Simulation summary

TiPt2Al intermetallic [P4/mmm], (001) plane strained biaxially by -3% by SCAN -> volume 13.9 Å³ per atom